When Ag2BaGeSSe3 (No. 8) (under uniaxial strain of -1.5% in the [100] direction) is calculated with hybrid DFT (HSE06), the volume is 26.1 Å³/atom.
When ordered Cs2PdTe1.5Se0.5 (No. 12) (Cm ordered phase, 0% dissimilar pairs) is calculated with hybrid DFT (HSE06), the volume is 37.2 Å³/atom.